compound & symmetry & case & theory & remark & result \\
\hline
wurtzite zinc monoxide & P6$_3$mc & silver-for-zinc substitution (AgZn), charge 0, spin 1/2, about C3v symmetry, nucleus: O with 3 Zn at 1.93 to 1.95 Å and 1 Ag at 2.21 Å, 2.21 Å from the atom with the most spin, mean of 3 alike & r2SCAN on HSE06 geometries & - & ¹⁷O quadrupole coupling constant 1.24 MHz; spin density integrated over the atom's Voronoi cell 0.069 electrons \\
InGaZnO$_4$ (amorphous) & - & O atom (bonded to 3 In and 1 Zn; 2.65 Å from the defect) at interstitial H (charge +1; as a hydroxyl; nearest metals Zn at 2.2 Å, In at 2.5 Å, In at 2.6 Å, Ga at 2.6 Å and In at 2.7 Å) & HSE06 on r2SCAN geometries & such values missed their lab check; a learned potential made the glass & C_Q(¹⁷O) -1.88 MHz \\
gas-phase ion-pair formation e⁻ + Ag(allyl) → Ag⁺ + allyl⁻ + e⁻ & - & - & PBE0-D3(BJ)//ωB97X-D3(BJ) & not checked against measurements & 0 K thermochemical threshold energy 8.37 eV \\
interstitial S inside the layer in free-standing monolayer 1T-HfS2 & - & - & HSE06 & the same atoms are lower as another defect; depends on the cell's size; not checked against measurements & charge-neutral formation energy, α-S reference 3.71 eV; formation energy of the neutral defect under Hf-rich conditions 6.37 eV; formation energy of the neutral defect under S-rich conditions 3.71 eV \\
ruthenium monoaluminide & Pm$\bar{3}$m & interstitial phosphorus (P$_\text{i}$) diffusion, under 1 bar each of PH3 and H2, as if the solution stayed dilute and no compound formed & r2SCAN + harmonic transition-state theory & not checked against measurements & log₁₀ of the permeability Φ (atoms m⁻¹ s⁻¹) at 100 °C -18.8; log₁₀ of the permeability Φ (atoms m⁻¹ s⁻¹) at 400 °C -0.2; log₁₀ of the permeability Φ (atoms m⁻¹ s⁻¹) at 800 °C 8.5 \\
4H-carborundum & - & phosphorus-for-silicon substitution neighboring a carbon vacancy (PSi–VC), 4H polytype, charge +2, spin 1/2, on the quasi-cubic site of C and the quasi-cubic site of Si, about C3v symmetry, nucleus: C with 1 P at 1.81 Å and 3 Si at 1.91 to 1.93 Å, 1.81 Å from the atom with the most spin, mean of 3 alike & r2SCAN on HSE06 geometries & - & spin density integrated over the atom's Voronoi cell 0.049 electrons \\
gaseous GeHF3⁻ & - & doublet, anion of: trifluorogermane & ωB97X-D3(BJ) & - & minimum stockholder (Hirshfeld) spin population at an individual F atom 0.03; highest Hirshfeld atomic spin density on any F atom 0.12 \\
In$_2$O$_3$ (amorphous) & - & H atom (neighbours In at 1.94 Å (which has 4 O), In at 1.96 Å (5 O); nearest O at 2.64 and 2.67 Å) at an O vacancy holding two H (charge +2; as one H on metal and a hydroxyl; the missing O was bonded to 4 In; nearest metals In at 2.0 Å, In at 2.1 Å, In at 2.7 Å, In at 2.8 Å and In at 3.8 Å) & r2SCAN & such values missed their lab check, which had only other elements; a learned potential made the glass & ²H quadrupole coupling constant C_Q 0.052 MHz; quadrupole asymmetry parameter η 0.20 \\
MoO$_2$(OH)$_2$⁻(g) → MoO(OH)$_2$⁻(g) + O(g) & - & - & ωB97M-V//ωB97X-D3(BJ) & not checked against measurements & D(0 K) 6.59 eV \\
Σ59 (553)[1-10] symmetric tilt grain boundary in diamond-cubic Ge & - & - & HSE06 & not checked against measurements; may depend on the cell's size & GB energy 0.356 J m⁻² \\
reaction MoF6* + Si* → MoF5* + SiF* on Si-terminated tetragonal MoSi2(112) precovered with 16.9 Si per nm² & - & 1.24 nm² cell & harmonic transition-state theory on r2SCAN+rVV10//rev-vdW-DF2 & the same calculation in rev-vdW-DF2 missed its lab check on clean surfaces' barriers; the layer rearranges into a lower form than its reference; the surface itself rearranges; the layer has a lower arrangement that the search missed; the path may rise further; only an estimate, as no saddle converged; may be too fast, as any rise to the separated fragments isn't counted & log10 of the forward rate constant in s⁻¹ at 200 °C, per site at unit coverages -3.4; log10 of the forward rate constant in s⁻¹ at 300 °C, per site at unit coverages -0.6; log10 of the forward rate constant in s⁻¹ at 400 °C, per site at unit coverages 1.4 \\
wurtzite GaN with Be on 8.33% of the cation sites and Si on 8.33% of the cation sites & - & stress-free, one quasi-random Ga40Be4Si4N48 cell, single domain & HSE06 & the same calculation in r2SCAN+rVV10 missed its lab check & piezoelectric modulus d$_{33}$ 2.1 pm/V; piezoelectric modulus d$_{31}$ -1.2 pm/V; piezoelectric modulus d$_{15}$ -2.3 pm/V; substrate-clamped piezoelectric response d33,f along c 1.54 pm/V \\
SiOCH model surface of methylated a-SiO$_2$ (2.8 Si-CH$_3$/nm², 1.4 OH/nm²) & - & (ethylcyclopentadienyl)(pyrrolyl)ruthenium adsorbed, 1.45 nm² cell, gas at 10 Pa & transition-state theory on ωB97M-V//r2SCAN+rVV10 & not checked against measurements; one patch of a glass that a learned potential made; the slab may have a lower form & base-10 logarithm of the equilibrium fractional coverage of the intact adsorbate at 250 °C, without reactions -4.8 \\
gaseous Ir(CO) & - & name: carbonyliridium & r2SCAN-D4//ωB97X-D3(BJ) & not checked against measurements & ionisation energy (vertical) 8.72 eV; adiabatic ionization energy (AIE) 8.73 eV \\
rutile (titanium(IV) oxide) & - & boron-for-oxygen substitution (BO), with the pure elements as reservoirs & HSE06 & an unsure finite-size correction; not checked against measurements & E$_{form}$ (E$_F$ at midgap) -3.52 eV; equilibrium charge state for a mid-gap Fermi level 5 e; formation energy in the +5 charge state with the Fermi level at the valence band maximum -12.04 eV \\
Ru–Ba pair (neutral atoms, isolated) & - & lowest electronic state found, relative to the separate atoms & scalar-relativistic LDA & not checked against measurements & E$_{int}$ at R = 0.8 Å 657.1 eV; E$_{int}$ at R = 0.9 Å 414.1 eV; E$_{int}$ at R = 1 Å 258.6 eV; E$_{int}$ at R = 1.1 Å 159.9 eV; E$_{int}$ at R = 1.2 Å 97.85 eV; E$_{int}$ at R = 1.3 Å 58.98 eV \\